Computed values

orthorhombic ordered In0.625Ga0.375As (Pmm2), Pmm2 order with 54% unlike pairs by LAK (remark: doubtful: it includes the strain energy of another functional's geometry) => configurational energy relative to the ordered Pmm2 structure containing 38% unlike pairs 0.178 meV per atom